Crystal; Space group; System; Theory; Result
Ta5Rh; P4/mmm, no. 123; -2% biaxial strain in the (001) plane; r2SCAN+SOC; "density of electronic states g(E) within roughly 0.2 eV on either side of the Fermi level 0.762 states/eV per atom; avg. in-plane stress (+ = tension) -6.141 GPa"
CuNiSb; P4/nmm, no. 129; on the lattice of RhNiSb; AM05; density of electronic states g(E) within roughly 0.2 eV on either side of the Fermi level 0.648 states/eV per atom
Rh2In3; P-3m1, no. 164; -2.4% uniaxial strain along [0001]; HSE06 hybrid DFT; "density of electronic states g(E) within roughly 0.2 eV on either side of the Fermi level 0.534 states/eV per atom; strain energy per atom 6.859 meV/atom; uniaxial stress (tension positive) -4.685 GPa"
β-lithium aluminide; Fd-3m, no. 227; +2.25% biaxial strain in the (110) plane, other dimensions held; BLYP; "density of electronic states g(E) within roughly 0.2 eV on either side of the Fermi level 0.182 states/eV per atom; Fermi-surface average of v_F 5.363 10⁵ m/s; strain energy per atom 5.280 meV/atom; avg. in-plane stress (+ = tension) 2.190 GPa"
SrLaPt2Sb2; P-3m1, no. 164; -; OFR2; density of electronic states g(E) within roughly 0.2 eV on either side of the Fermi level 0.389 states/eV per atom
TiNbMoRu; F-43m, no. 216; -; r2SCAN meta-GGA; "density of electronic states g(E) within roughly 0.2 eV on either side of the Fermi level 0.767 states/eV per atom; Fermi-surface average of v_F 4.153 10⁵ m/s"
Ta4Cr3; P6/mmm; -; DFT-LDA; density of electronic states g(E) within roughly 0.2 eV on either side of the Fermi level 0.805 states/eV per atom
TiNiCuSi2; I-4m2, no. 119; on the lattice of ZrNiCuSi2; r2SCAN meta-GGA; density of electronic states g(E) within roughly 0.2 eV on either side of the Fermi level 0.374 states/eV per atom